compound, space group, system, theory, remark, result, measured
AuVS2, #194, -, HSE, -, calculated band gap E_g 0.34 eV, -
chalcopyrite MgSiN2, I-42d, -, DD-r²SCANH, -, calculated band gap E_g 5.79 eV, MgSiN2 (Pna21): band gap 5.6 eV (X-ray emission and absorption)
Zr3Sn, #221, -, r²SCAN+rVV10, -, net spin moment 0.00 μ_B/atom, -
TlPF6, #205, -, HSE, -, "calculated smallest direct band-gap energy E_g,dir 7.55 eV; calculated SOC-corrected band gap 7.11 eV", -
BeB2O4, #7, -, DD-r²SCANH, -, calculated band gap E_g 12.60 eV, -
Cu2SO4, #70, "temperature: 600, bands: hse06, carriers: holes, doping: 19", "AMSET without the carriers' screening of phonons (r²SCAN's bands fitted to HSE06's, with spin-orbit coupling)", -, "AMSET-calculated hole mobility μ_h at 600 K 0.0 cm²/(V s); hole mobility μ_h at 600 K along the second-highest-mobility axis (AMSET) 0.0 cm²/(V s); POP share of the total hole scattering rate at 600 K (pure crystal) 92 %; intrinsic hole–polar-phonon scattering rate at 600 K 1301.4 per ps; hole drift mobility μ computed using AMSET at a carrier density of 10¹⁹ cm⁻³ and 600 K 0.0 cm²/(V s); σ (p = 10¹⁹ cm⁻³, 600 K, AMSET) 0.00 S/cm", -
ZnAl2SiN4, #121, temperature: 300, r²SCAN, -, "c-axis phonon thermal conductivity κ_ph at T = 300 K (Boltzmann transport equation, r²SCAN meta-GGA) 72.23 W/mK", -
AgCuZnGaSe4, #82, -, r²SCAN+rVV10, -, density 5.69 g/cc; energy relative to the most stable decomposition products 43 meV per atom; E_coh 3.33 eV per atom; Fermi-level density of states 0.62 per eV per atom, -
Ta2Nb6B, #63, -, r²SCAN, -, net spin moment 0.00 μ_B/atom, -
(110)-oriented Sr5Sb2O2 surface, #46, -, r²SCAN+rVV10, -, surface energy per unit area 0.76 J/m², -
Na12Bi4O11, #8, -, r²SCAN+rVV10, -, V/N 16.1 Å³/atom, -
TiWRu4BeSi, #160, temperature: 300, "Boltzmann equation in PET-MAD, on a structure that the potential relaxed and DFT didn't", -, "mean phonon thermal conductivity κ_ph at 300 K from the Peierls-Boltzmann equation with a learned interatomic potential 11.85 W/mK; largest eigenvalue of the κ_l tensor at 300 K (MLIP + BTE) 12.86 W/mK; Boltzmann-transport lattice thermal conductivity κ_l along the poorest-conducting direction at 300 K from a machine-learned force field 9.84 W/mK; max/min LTC anisotropy at 300 K (MLIP-BTE) 1.31; average lattice thermal conductivity without isotope scattering at 300 K from the Boltzmann transport equation with a machine-learned interatomic potential 12.59 W/mK; avg. phonon linewidth/frequency (300 K, BTE, ML potential) 0.58 %", -
(0001)-oriented Ba8Pt3Cu surface, #166, -, r²SCAN+rVV10, -, work function 2.61 eV, -
Au4Sb3, #166, -, rev-vdW-DF2, -, V/N 22.8 Å³/atom, -
Mg2RhSb, #225, -, r²SCAN, -, enthalpy of formation -0.22 eV per atom, -
SrSiTeO6, #149, -, r²SCAN, -, largest principal value of the r2SCAN BTE lattice thermal conductivity tensor at 300 K 12.96 W/mK, -
PtGa2, #140, -, r²SCAN, -, enthalpy of formation -0.46 eV per atom, -
CuAu3Ga4Al4, #215, -, "r²SCAN, from the optical spectrum", -, free-carrier plasma energy 6.73 eV, -
NaYB8, Cmmm, (201) surface, r²SCAN, -, work function 3.77 eV, -
GdFeNi2, #8, -, r²SCAN, -, bulk elastic modulus 114 GPa, -
Cs3VSe4, Pnma, temperature: 300, r²SCAN, -, "largest principal value of the r2SCAN BTE lattice thermal conductivity tensor at 300 K 0.26 W/mK; isotropic average of the lattice thermal conductivity tensor at 300 K without isotopic disorder (phonon Boltzmann equation, r2SCAN meta-GGA) 0.22 W/mK; four-phonon contribution to the total scattering rate of heat-carrying phonons at 300 K (BTE, r2SCAN) 29.0 %; phonon mean free path at which the normalized cumulative κ_L reaches 0.5 (BTE with r2SCAN, T = 300 K) 2.3 nm; κ_L along a at 300 K (BTE, r2SCAN) 0.19 W/mK; lattice thermal conductivity along the b axis at 300 K (BTE, r2SCAN) 0.26 W/mK", -
K2CaTe2, #142, -, HSE, -, calculated band gap E_g 3.13 eV, -
Hf3InB4, #187, -, r²SCAN, -, enthalpy of formation -0.88 eV per atom, -
CuGaGe2P4, #111, -, r²SCAN+rVV10, -, energy relative to the most stable decomposition products 18 meV per atom, -
(10-1)-oriented LiMg2SbP surface, #4, -, r²SCAN+rVV10, may be polar, surface energy per unit area 0.72 J/m², -
KHgSbTe3, #14, -, G0W0 from r²SCAN (with r²SCAN's spin-orbit coupling added), -, "calculated lowest direct G₀W₀ quasiparticle gap including SOC 1.87 eV; calculated ΔE_g (direct minus fundamental, SOC-corrected G0W0) 0.09 eV", -
WSb2O6, #2, -, r²SCAN, -, density 6.77 g/cc; energy relative to the most stable decomposition products -23 meV per atom; E_coh 5.18 eV per atom, "WSb2O6 (tungstibite, P21212): density 6.9 g/cm³ (single crystal)"
La2Cu2O5, #55, -, r²SCAN+U, -, bulk elastic modulus 133 GPa, -
NaPb2LaSnSe5, P1, (112) surface, r²SCAN, -, surface energy per unit area 0.29 J/m², -
Cs12Cu5V6O24, #2, -, r²SCAN+U, the magnetic order is undecided, maximum on-site magnetic moment 0.70 Bohr magnetons; magnetization 0.01 T; energy of the lowest non-ferromagnetic order relative to the ferromagnetic state 0.0 meV per magnetic atom, -
Ti2VO6, #136, -, HSE, -, "calculated smallest direct band-gap energy E_g,dir 2.83 eV", -
V2WO6, #136, element: V, PBEsol+U+V, -, average Hubbard interaction ⟨U⟩ by the linear-response (LR) method 6.42 eV; linear-response inter-site V averaged over the ligands 1.35 eV; d character of the VBM (PBEsol+U+V) 31 %, -